Simulation summary

According to r2SCAN+U+rVV10, triclinic Cl9K2Ti3 in P-1 has an electrons per atom (filled shells, K 3p) of 6.0, a band centre from the valence band top (filled shells, K 3p) of -13.07 eV, an electrons per atom (filled shells, Ti 3d) of 2.5, a band centre from the valence band top (filled shells, Ti 3d) of -2.12 eV, an electrons per atom (filled shells, Cl 3p) of 5.5 and a band centre from the valence band top (filled shells, Cl 3p) of -3.58 eV.
At the r²SCAN level, NdRhSn in P-62m shows an electrons per atom (filled shells, Sn 5p) of 2.7 and a band centre from the Fermi level (filled shells, Sn 5p) of -2.67 eV.
According to r2SCAN+rVV10, triclinic CaCl8Sn2Sr in P-1 has an electrons per atom (filled shells, Sn 5s) of 1.9, a band centre from the valence band top (filled shells, Sn 5s) of -4.18 eV, an electrons per atom (filled shells, Sn 5p) of 1.3, an electrons per atom (filled shells, Cl 3p) of 5.6 and a band centre from the valence band top (filled shells, Cl 3p) of -2.32 eV.
According to r2SCAN+rVV10, monoclinic AgPd2Te4 in P2/m has an electrons per atom (filled shells, Te 5p) of 4.2 and a band centre from the Fermi level (filled shells, Te 5p) of -3.44 eV.